{"formula": "zinc-blende InAs", "sg": "F-43m", "case": "Ta on In's site, charge +2", "xc": "r²SCAN", "shortest Ta–As distance around Ta (×4) [Å]": 2.49}